DFT results

Q: What does r2SCAN+D3(BJ)-ATM give for Na3Li3TePo2 in Imm2?
A: The calculated band gap is 2.37 eV.

Q: What does r2SCAN give for trigonal La2O3Y in #164?
A: The density of states within about 0.2 eV of the Fermi level is 0.466 states/eV per atom.

Q: What does r2SCAN give for rhombohedral Ba2SiZn in #160?
A: The resistivity times mean free path, ρλ (in the basal plane) is 35.91 10⁻¹⁶ Ω m² and the resistivity times mean free path, ρλ (along c) is 55.86 10⁻¹⁶ Ω m².

Q: What does r2SCAN give for Pb2CdSn2S5 in R-3m?
A: The calculated band gap is 0.45 eV.